Calculated properties

We ran DFT (PBEsol) on Co2Hf3Ge4 (#12) and found that its minimum interatomic distance is 2.291 Å. When MgAu8Ga2 (#12) is calculated with DFT (PBEsol), the minimum interatomic distance is 2.673 Å.